Simulation summary

Q: What does r²SCAN+rVV10 give for Na3AsS4 (sodium thioarsenate) in No. 217?
A: The mass density is 2.65 g cm⁻³, the energy relative to competing phases is -31 meV per atom and the cohesive energy is 3.27 eV atom⁻¹.

As measured, Na3Mg(CO3)(PO4) (P21/m) has a density of 2.72 g/cm³ (bradleyite, X-ray cell).
Task: estimate the r²SCAN+U result for bradleyite (Na3Mg(CO3)(PO4)).
Answer: mass density 2.77 g cm⁻³

Task: estimate the r2SCAN result for Sc12Co6Al in No. 204.
Answer: mass density 4.25 g cm⁻³, energy relative to competing phases 55 meV per atom, cohesive energy 4.42 eV atom⁻¹ and D(EF) 0.68 per eV per atom

Task: estimate the r2SCAN result for CaMg3Si4O12 in C2.
Answer: mass density 3.20 g cm⁻³, energy relative to competing phases 16 meV per atom and cohesive energy 6.11 eV atom⁻¹

Q: What does r2SCAN give for Hf3WN4 in No. 221 (non-spin-polarized)?
A: The mass density is 14.36 g cm⁻³, the cohesive energy is 7.14 eV atom⁻¹ and the D(EF) is 0.492 per eV per atom.

Q: What does r2SCAN give for CuHgSe2 in No. 122?
A: The mass density is 7.22 g cm⁻³, the energy relative to competing phases is 34 meV per atom, the cohesive energy is 2.55 eV atom⁻¹ and the D(EF) is 0.69 per eV per atom.

Task: estimate the r²SCAN+rVV10 result for ordered GeSe0.8S0.2 in No. 12.
Answer: mass density 5.52 g cm⁻³, energy relative to competing phases 92 meV per atom and cohesive energy 3.58 eV atom⁻¹

Q: What does r2SCAN give for Zr4SiC3 in No. 194?
A: The mass density is 6.06 g cm⁻³, the energy relative to competing phases is 54 meV per atom, the cohesive energy is 7.23 eV atom⁻¹ and the D(EF) is 0.24 per eV per atom.

Q: What does r2SCAN give for ZnAlON in Pmn21?
A: The mass density is 4.63 g cm⁻³, the energy relative to competing phases is -7 meV per atom and the cohesive energy is 4.86 eV atom⁻¹.

Task: estimate the r2SCAN result for YAgHg2F8 in No. 119.
Answer: mass density 7.32 g cm⁻³, energy relative to competing phases 27 meV per atom and cohesive energy 3.72 eV atom⁻¹

Q: What does r2SCAN give for Fe2Pt in No. 227?
A: The mass density is 13.10 g cm⁻³, the energy relative to competing phases is 90 meV per atom, the cohesive energy is 5.17 eV atom⁻¹ and the D(EF) is 0.47 per eV per atom.

Q: What does r²SCAN+U give for La4MgMo2O12 in R-3?
A: The mass density is 6.68 g cm⁻³ and the energy relative to competing phases is 25 meV per atom.

Task: estimate the r2SCAN result for Ca3CdO4 in No. 65.
Answer: mass density 4.55 g cm⁻³, energy relative to competing phases 1 meV per atom and cohesive energy 5.07 eV atom⁻¹

Task: estimate the r2SCAN result for YRh4In3 in No. 166.
Answer: mass density 10.18 g cm⁻³, energy relative to competing phases 12 meV per atom, cohesive energy 4.79 eV atom⁻¹ and D(EF) 0.43 per eV per atom

Task: estimate the r2SCAN result for SrBiMnFeO6 in R3.
Answer: mass density 7.22 g cm⁻³, energy relative to competing phases 15 meV per atom and cohesive energy 4.94 eV atom⁻¹

As measured, CeNi5 (P6/mmm) has a density of 8.75 g/cm³ (CaCu5 type, X-ray density from lattice constants).
Q: What does r2SCAN give for CeNi5 in P6/mmm?
A: The mass density is 8.96 g cm⁻³, the energy relative to competing phases is -45 meV per atom, the cohesive energy is 4.84 eV atom⁻¹ and the D(EF) is 0.83 per eV per atom.